Simulation summary

Q: What does r²SCAN+rVV10 give for Fr₂ScBr₅ (P4/mmm, #123)?
A: The volume is 40.2 A^3/atom.